Simulation summary

[r2SCAN+D3(BJ)] ordered PtSe1.5Te0.5 (P-3m1), -2% biaxial strain in the (0001) plane: mean density of states in a window of roughly ±0.4 eV centred on EF = 0.260 states/eV per atom, strain energy Es = 8.111 meV/atom, average in-plane normal stress (+ tensile, − compressive) = -2.556 GPa